Relaxed structures from a DFT study of CH2C(CH2)N adsorbed on Al/Cu-terminated η2-CuAl(001) (axes b < c < a)

They can include metastable forms and reference structures, such as a clean host or a free molecule. Learned potentials proposed many of the starting structures, and made any amorphous part.

A slab (Al60C3Cu55H4N), relaxed in rev-vdW-DF2 with the first 80 atoms held:
123
Lattice="11.861 0 0 -5.7262 10.3872 0 0 0 27.5" pbc="T T F"
Al 3.222 1.439 6
Cu 5.719 1.651 6.026
Al -0.295 3.516 6
Cu 2.202 3.728 6.026
Al 8.048 5.594 6
Cu -1.315 5.806 6.026
Al 4.531 7.671 6
Cu 7.028 7.883 6.026
Al 1.013 9.749 6
Cu 3.511 9.961 6.026
Al 8.217 1.863 6.053
Al 4.699 3.94 6.053
Al 1.182 6.018 6.053
Al -2.335 8.095 6.053
Al 6.008 10.173 6.053
Cu 1.074 1.818 7.314
Cu 9.417 3.895 7.314
Cu 5.9 5.973 7.314
Cu 2.382 8.05 7.314
Cu -1.135 10.128 7.314
Cu 10.333 1.429 7.399
Cu 6.815 3.507 7.399
Cu 3.298 5.584 7.399
Cu -0.219 7.662 7.399
Cu -3.737 9.739 7.399
Al 5.745 1.694 8.638
Al 2.228 3.772 8.638
Al -1.29 5.849 8.638
Al 7.054 7.926 8.638
Al 3.536 10.004 8.638
Al 2.954 0.985 8.86
Al -0.563 3.063 8.86
Al 7.78 5.14 8.86
Al 4.263 7.217 8.86
Al 0.745 9.295 8.86
Al 0.163 0.276 9.083
Al 8.507 2.353 9.083
Al 4.989 4.431 9.083
Al 1.472 6.508 9.083
Al -2.046 8.586 9.083
Cu 7.436 0.541 10.321
Cu 3.919 2.618 10.321
Cu 0.401 4.696 10.321
Cu -3.116 6.773 10.321
Cu 5.227 8.851 10.321
Cu 4.834 0.152 10.406
Cu 1.317 2.229 10.406
Cu -2.201 4.307 10.406
Cu 6.143 6.384 10.406
Cu 2.625 8.462 10.406
Al 9.552 0.107 11.668
Cu 0.189 0.319 11.694
Al 2.686 0.531 11.72
Al 6.035 2.185 11.668
Cu 8.532 2.397 11.694
Al -0.832 2.608 11.72
Al 2.517 4.262 11.668
Cu 5.015 4.474 11.694
Al 7.512 4.686 11.72
Al -1 6.34 11.668
Cu 1.497 6.551 11.694
Al 3.995 6.763 11.72
Al -4.518 8.417 11.668
Cu -2.02 8.629 11.694
Al 0.477 8.841 11.72
Cu 7.404 0.486 12.982
Cu 3.886 2.564 12.982
Cu 0.369 4.641 12.982
Cu -3.148 6.718 12.982
Cu 5.195 8.796 12.982
Cu 4.802 0.097 13.067
Cu 1.284 2.175 13.067
Cu -2.233 4.252 13.067
Cu 6.111 6.33 13.067
Cu 2.593 8.407 13.067
Al 0.214 0.362 14.305
Al 8.557 2.44 14.305
Al 5.04 4.517 14.305
Al 1.523 6.595 14.305
Al -1.995 8.672 14.305
Al 5.787 1.759 14.536
Al 2.269 3.833 14.519
Al 3.577 10.082 14.513
Al -1.241 5.878 14.565
Al 7.06 7.966 14.575
Al 2.981 1.017 14.734
Al -0.513 3.077 14.721
Al 4.254 7.283 14.741
Al 0.766 9.335 14.748
Al 7.795 5.184 14.799
Cu 3.209 5.446 16.041
Cu -2.88 7.137 15.983
Cu 10.245 1.289 16.055
Cu 6.734 3.362 16.096
Cu -0.361 7.545 16.091
Cu -3.776 9.564 16.066
Cu 7.689 0.974 16.175
Cu 4.179 3.052 16.161
Cu 0.658 5.129 16.152
Cu 5.49 9.29 16.184
Al 0.592 0.965 17.096
Al 8.964 3.114 17.109
Al 5.406 5.166 17.098
Al 1.87 7.206 17.104
Cu 3.034 1.132 17.213
Cu -0.453 3.203 17.203
Cu 4.36 7.362 17.248
Cu 0.812 9.426 17.243
Al 5.467 1.227 17.262
Al 2.001 3.391 17.292
Al 3.297 9.595 17.28
Cu 7.873 5.279 17.357
Al -1.394 5.528 17.519
Al 6.811 7.642 17.496
Al -1.728 9.159 17.541
N 7.958 6.829 18.681
C -2.751 7.178 19.238
C -1.702 6.165 19.429
C -2.393 8.579 19.426
H -3.257 9.237 19.588
H -2.104 5.25 19.891
H -0.817 6.521 19.971
H -1.604 8.758 20.168

A slab (Al60C3Cu55H4N), relaxed in rev-vdW-DF2 with the first 80 atoms held:
123
Lattice="11.861 0 0 -5.7262 10.3872 0 0 0 27.5" pbc="T T F"
Al 3.222 1.439 6
Cu 5.719 1.651 6.026
Al -0.295 3.516 6
Cu 2.202 3.728 6.026
Al 8.048 5.594 6
Cu -1.315 5.806 6.026
Al 4.531 7.671 6
Cu 7.028 7.883 6.026
Al 1.013 9.749 6
Cu 3.511 9.961 6.026
Al 8.217 1.863 6.053
Al 4.699 3.94 6.053
Al 1.182 6.018 6.053
Al -2.335 8.095 6.053
Al 6.008 10.173 6.053
Cu 1.074 1.818 7.314
Cu 9.417 3.895 7.314
Cu 5.9 5.973 7.314
Cu 2.382 8.05 7.314
Cu -1.135 10.128 7.314
Cu 10.333 1.429 7.399
Cu 6.815 3.507 7.399
Cu 3.298 5.584 7.399
Cu -0.219 7.662 7.399
Cu -3.737 9.739 7.399
Al 5.745 1.694 8.638
Al 2.228 3.772 8.638
Al -1.29 5.849 8.638
Al 7.054 7.926 8.638
Al 3.536 10.004 8.638
Al 2.954 0.985 8.86
Al -0.563 3.063 8.86
Al 7.78 5.14 8.86
Al 4.263 7.217 8.86
Al 0.745 9.295 8.86
Al 0.163 0.276 9.083
Al 8.507 2.353 9.083
Al 4.989 4.431 9.083
Al 1.472 6.508 9.083
Al -2.046 8.586 9.083
Cu 7.436 0.541 10.321
Cu 3.919 2.618 10.321
Cu 0.401 4.696 10.321
Cu -3.116 6.773 10.321
Cu 5.227 8.851 10.321
Cu 4.834 0.152 10.406
Cu 1.317 2.229 10.406
Cu -2.201 4.307 10.406
Cu 6.143 6.384 10.406
Cu 2.625 8.462 10.406
Al 9.552 0.107 11.668
Cu 0.189 0.319 11.694
Al 2.686 0.531 11.72
Al 6.035 2.185 11.668
Cu 8.532 2.397 11.694
Al -0.832 2.608 11.72
Al 2.517 4.262 11.668
Cu 5.015 4.474 11.694
Al 7.512 4.686 11.72
Al -1 6.34 11.668
Cu 1.497 6.551 11.694
Al 3.995 6.763 11.72
Al -4.518 8.417 11.668
Cu -2.02 8.629 11.694
Al 0.477 8.841 11.72
Cu 7.404 0.486 12.982
Cu 3.886 2.564 12.982
Cu 0.369 4.641 12.982
Cu -3.148 6.718 12.982
Cu 5.195 8.796 12.982
Cu 4.802 0.097 13.067
Cu 1.284 2.175 13.067
Cu -2.233 4.252 13.067
Cu 6.111 6.33 13.067
Cu 2.593 8.407 13.067
Al 0.214 0.362 14.305
Al 8.557 2.44 14.305
Al 5.04 4.517 14.305
Al 1.523 6.595 14.305
Al -1.995 8.672 14.305
Al 2.272 3.848 14.522
Al -1.244 5.914 14.536
Al 7.104 8.002 14.519
Al 5.724 1.732 14.573
Al 3.615 10.023 14.55
Al 7.825 5.213 14.726
Al 4.318 7.233 14.735
Al 2.952 1.062 14.766
Al -0.539 3.109 14.767
Al 0.756 9.314 14.795
Cu 7.662 0.858 15.912
Cu 6.756 3.406 15.919
Cu 10.183 1.317 16.079
Cu 3.201 5.445 16.066
Cu -0.307 7.507 16.086
Cu -3.799 9.604 16.069
Cu 4.218 3.068 16.231
Cu 0.631 5.111 16.201
Cu -2.859 7.193 16.173
Cu 5.501 9.291 16.164
Al 0.594 0.993 17.083
Al 5.409 5.129 17.108
Al 1.923 7.288 17.09
Al -1.583 9.351 17.082
Cu 7.85 5.248 17.229
Cu 4.357 7.386 17.225
Cu 3.152 1.161 17.28
Cu -0.567 3.167 17.293
Al 1.98 3.364 17.285
Al -1.592 5.362 17.279
Al 6.827 7.531 17.291
Cu 0.813 9.453 17.367
Al 5.806 1.56 17.538
Al 8.604 2.819 17.54
Al 3.426 9.725 17.516
N 7.374 1.864 18.687
C 7.685 0.682 19.261
C 9.066 0.231 19.386
H 9.814 1.032 19.441
C 0.917 10.068 19.413
H 5.672 0.08 19.731
H 1.189 9.182 19.997
H 3.501 9.848 20.151
